Simulation summary

Formula & Symmetry & Case & Method & Closest C-Ta contact [Å] \\
\hline
TaN & P$\bar{6}$m2, No. 187 & C interstitial, another low-energy site, C takes the site of one N and kicks it out, C with 6 Ta neighbors and 0.03 Å from the nearest ideal N site, host N off-lattice & DFT-r2SCAN & 2.24 \\